{"formula": "Si3GeO8", "sg": "C2", "xc": "HSE06+D3(BJ)", "calculated band gap [eV]": 6.84}
{"formula": "Ca2HfSnO6 (calcium hafnium tin oxide)", "sg": "No. 14", "xc": "DFT-LDA", "energy of mixing from CaSnO3 and CaHfO3 in the Pnma structure [meV/atom]": -6.455}
{"formula": "Hf-Fe-Ga compound Hf6FeGa2", "sg": "No. 189", "case": "neutral V_Ga, 27-atom cell", "xc": "DFT (PBEsol)", "mean outward shift of the defect site's first shell of neighbours [Å]": -0.030, "largest shift of a host atom [Å]": 0.201}
{"formula": "ordered Mg0.125Zn0.875O", "sg": "No. 38", "case": "neutral V_O (site 1 of 5), 32-atom cell, from the pure elements", "xc": "DFT-LDA", "remark": "doubtful: it includes the strain energy of another functional's geometry", "formation energy [eV]": 4.33}